First-principles data

At the r2SCAN level, the (100) surface of AgPbSeF in P4/nmm (8.2 Å thick) shows an E_surf of 0.4 J m-2.
At the PBEsol level, the (001) surface of HfZn2Ga2 intermetallic in Cmcm (7.7 Å thick) shows an E_surf of 1.7 J m-2.